Computed values

Crystal  Symmetry  Functional  Enthalpy of formation [eV/atom]
TaVCo  Amm2  r2SCAN  -0.2
Zr2Ru5SnSi2  P4/mbm  r2SCAN  -0.7